r2SCAN+rVV10 predicts that the etch step (*Ge)2(*SiCl)SiCl + Cl2(g) → (*Ge)2SiCl2 + *SiCl2 (Cl2 breaking the Si-Si dimer bond; Ge in place of two of the site's Si neighbours) on Si(100)-(2×1) slab fully Cl-capped at the dimers, one Cl per dimer atom (1.18 nm² surface cell) has a ZPVE correction to the adsorption energy before reaction of 0.01 eV and a ZPVE correction to ΔE_rxn (product relative to separated reactants) of 0.05 eV.